Simulation summary

Ca2AgBiTe4 in Cmmm, orthorhombic, pair: Ag Ca by a learned potential, in random cells that it relaxed and DFT didn't → MLFF-predicted energy of ordering for MLFF-relaxed structures not relaxed in DFT 49 meV atom⁻¹
Sc5Si2S3 in C2/m, monoclinic, pair: S Si by a learned potential, in random cells that it relaxed and DFT didn't → MLFF-predicted energy of ordering for MLFF-relaxed structures not relaxed in DFT 29 meV atom⁻¹